DFT results

Crystal	Case	Functional	Result
hexagonal gallium mononitride	defect pair of a Be interstitial defect and an In-for-Ga substitution (Be_i–In_Ga), charge +2, Cs symmetry, local vibrational mode: the 3rd highest of 5, in a phonon gap	r2SCAN meta-GGA	lesser of the fractional contributions to the mode kinetic energy from the 2 Ga neighbours 2.28 Å away from the Be of the defect 0.03; tilt of the defect Be atom's oscillation direction away from the c-axis 2 degrees
4H-carborundum	defect pair of a Mg-for-Si substitution and a B-for-Si substitution (Mg_Si–B_Si), 4H polytype, charge -2, C1 symmetry, local vibrational mode: the 2nd highest of 3, in a phonon gap	r2SCAN meta-GGA	mode KE fraction on one C (1.77 Å from defect B) 0.31; mode KE fraction on one C (1.76 Å from defect B) 0.31; mode kinetic energy fraction on the defect B 0.10